crystal	space group	theory	result
Mn2RuN	R3m	r²SCAN	interband ε2 (3 eV) 19; interband ε2 (5 eV) 7.5
WMo	Cm	r²SCAN	interband ε2 (3 eV) 25; interband ε2 (5 eV) 26
CoPd3Al6	P3m1	r²SCAN	interband ε2 (3 eV) 8.9; interband ε2 (5 eV) 9.1
Y3ScIr8	R3m	r²SCAN	interband ε2 (0.5 eV) 79; interband ε2 (0.75 eV) 75; interband ε2 (1 eV) 65; interband ε2 (1.25 eV) 49; interband ε2 (1.5 eV) 40; interband ε2 (2 eV) 45
Co2ZnAl	P4/mmm	r²SCAN	interband ε2 (3 eV) 11; interband ε2 (5 eV) 10
Ca2Pt4AgSi3	P-4m2	r²SCAN	interband ε2 (0.5 eV) 69; interband ε2 (0.75 eV) 40; interband ε2 (1 eV) 32; interband ε2 (1.25 eV) 23; interband ε2 (1.5 eV) 21; interband ε2 (2 eV) 13
Ti2Fe3Al	P63/mmc	r²SCAN	interband ε2 (0.5 eV) 65; interband ε2 (0.75 eV) 48; interband ε2 (1 eV) 41; interband ε2 (1.25 eV) 39; interband ε2 (1.5 eV) 33; interband ε2 (2 eV) 24
In4GaBi2	Cmmm	r²SCAN+rVV10	interband ε2 (0.5 eV) 141; interband ε2 (0.75 eV) 64; interband ε2 (1 eV) 52; interband ε2 (1.25 eV) 46; interband ε2 (1.5 eV) 34; interband ε2 (2 eV) 20
LaCu2	I4_1/amd	r²SCAN	interband ε2 (3 eV) 8.3; interband ε2 (5 eV) 4.6
RuRh9Pt2	P4/mmm	r²SCAN	interband ε2 (0.5 eV) 192; interband ε2 (0.75 eV) 91; interband ε2 (1 eV) 65; interband ε2 (1.25 eV) 53; interband ε2 (1.5 eV) 46; interband ε2 (2 eV) 30
TaWFe4	F-43m	r²SCAN	interband ε2 (3 eV) 16; interband ε2 (5 eV) 10
ScHfBi	I4/mmm	r²SCAN	interband ε2 (3 eV) 14; interband ε2 (5 eV) 11